Calculated properties

| Formula | Space group | System | Method | Result |
|---|---|---|---|---|
| Al6Ge5 | R-3c, rhombohedral | substitutional Cl on the Al site, 1 in 24 | rev-vdW-DF2 | calculated gap between the highest occupied and lowest unoccupied levels 0.023 eV |
| Pb2CdSnS4 | Pmm2, orthorhombic | neutral Sn-on-Pb antisite defect (site 2 of 2), 32-atom cell | HISS+SOC | calculated gap between the highest occupied and lowest unoccupied levels 0.193 eV |
| In6P4AsSb | C2 | neutral P vacancy (site 2 of 4), 36-atom cell | r2SCAN+D3(BJ)-ATM | calculated gap between the highest occupied and lowest unoccupied levels 0.000 eV |
| MnSbS2Br | C2/m, monoclinic | substitutional Cr on the Mn site (next to 4 Br and 2 S), 16.7% Cr | HSE06 hybrid DFT | calculated gap between the highest occupied and lowest unoccupied levels 1.354 eV; net magnetic moment of the simulation cell (spin only) 29 μB; maximum local spin moment 4.536 μB |
| SiO2 | Ibam | Ir substituting for Si (site 1 of 2), 1 in 12 | DFT-LDA | calculated gap between the highest occupied and lowest unoccupied levels 0.431 eV |
| W3MoSe3Te5 | P3m1 | Sb substituting for W (next to 6 Se), 1 in 9 | HLE16 | calculated gap between the highest occupied and lowest unoccupied levels 0.000 eV |
| rock salt strontium oxide | - | substitutional Rh on the Sr site, 1 in 27 | B3PW91 | calculated gap between the highest occupied and lowest unoccupied levels 1.777 eV |
| CZTS | Pmn2_1, orthorhombic | - | GW (G0W0@r2SCAN) | calculated gap between the highest occupied and lowest unoccupied levels 0.487 eV |
| ordered W0.2Mo0.8S1.6Se0.4 | Cm, monoclinic | substitutional Re on the Mo site (site 3 of 4), 1 in 12 | r2SCAN+rVV10 | calculated gap between the highest occupied and lowest unoccupied levels 0.000 eV |
| In6NP5 | P3m1, trigonal | - | HSE06 hybrid DFT | calculated gap between the highest occupied and lowest unoccupied levels 0.033 eV |
| SnGe6 | P-1 | neutral Ge vacancy (site 4 of 6), 28-atom cell | DFT-LDA | calculated gap between the highest occupied and lowest unoccupied levels 0.000 eV |
| gadolinia | Ia-3, cubic | substitutional Ru on the Gd site (site 1 of 2), 1 in 16 | B3LYP | calculated gap between the highest occupied and lowest unoccupied levels 2.583 eV; net magnetic moment of the simulation cell (spin only) 106 μB; maximum local spin moment 6.911 μB |